DFT results

Calculations on FeSnPb (Ima2) with mBEEF yield a DOS within ~0.4 eV of EF of 0.573 states/eV per atom, a spin polarisation in the vicinity of the Fermi level of -34.11 % and a maximum spin magnetic moment on a single atom of 2.864 μ_B.
With HISS, we obtain for the point defect P_As (4-fold site) in monoclinic SrNiAs2 (C2/c) (1-in-16 replacement) a DOS within ~0.4 eV of EF of 0.277 states/eV per atom.
With HSE06, we obtain for tetragonal Nb3Co2Cu (P4/mmm) a DOS within ~0.4 eV of EF of 0.721 states/eV per atom.
With r²SCAN+rVV10, we obtain for Sc6FeRu8Sn3 (Cm) (middle pair) a DOS within ~0.4 eV of EF of 0.565 states/eV per atom, a spin polarisation in the vicinity of the Fermi level of -7.86 %, a total magnetic moment per cell of 4.781 μ_B and a maximum spin magnetic moment on a single atom of 2.822 μ_B.
With HSE06, we obtain for the neutral point defect Pt_Ru in orthorhombic Ti2RuPt5 (Pbam) (32-site supercell) a DOS within ~0.4 eV of EF of 0.375 states/eV per atom.
With PBEsol, we obtain for tetragonal Nb3Mo2 (I4/mmm) a DOS within ~0.4 eV of EF of 0.785 states/eV per atom.
Calculations on Ce2Ni5C3 (P4/mbm) with PBEsol yield a DOS within ~0.4 eV of EF of 1.960 states/eV per atom, a spin polarisation in the vicinity of the Fermi level of 38.61 % and a maximum spin magnetic moment on a single atom of 0.430 μ_B.
Calculations on monoclinic Co2Pt5Ni5 (C2/m) with HSE06 yield a DOS within ~0.4 eV of EF of 0.375 states/eV per atom, a spin polarisation in the vicinity of the Fermi level of -37.37 % and a maximum spin magnetic moment on a single atom of 2.324 μ_B.
Calculations on a neutral La vacancy in Sr3La3ScSe8 (R-3m) (30-atom cell) with r²SCAN yield a DOS within ~0.4 eV of EF of 0.204 states/eV per atom.
With PBEsol, we obtain for B substituting for C (next to 1 Nb and 5 Ti) in Ti3Nb2C4 (C2/m) (1 in 12) a DOS within ~0.4 eV of EF of 0.346 states/eV per atom.
With r²SCAN, we obtain for the point defect Zr_Ta in hexagonal Ta2IrGa3 (P6_3/mmc) (1-in-12 replacement) a DOS within ~0.4 eV of EF of 0.490 states/eV per atom.
With PBEsol, we obtain for the neutral point defect Ir_Cr in orthorhombic CrFeIr2 (Pmm2) (32-site supercell) (remark: doubtful: the cells may be in different spin or electronic states, so their differences needn't come from the stated change) a DOS within ~0.4 eV of EF of 0.896 states/eV per atom.